## low-density amorphous structure of InGaZnO₄ at 5.24 grams per cubic centimetre, Zn atom (neighbours O at 1.87, 1.89, 2.09 and 2.12 Å; nearest metal In at 2.93 Å; 2.89 Å from the defect) at interstitial H (charge +1; as a hydroxyl; nearest metals In at 2.8 Å, Zn at 2.9 Å, In at 3.0 Å, Zn at 3.0 Å and In at 3.1 Å)
r2SCAN results
remark: such values missed their lab check; a learned potential made the glass; includes a lasting rearrangement of the glass; the sign means little, as η is near 1
quadrupole coupling C_Q of ⁶⁷Zn: -31.4 MHz
field-gradient asymmetry η: 0.90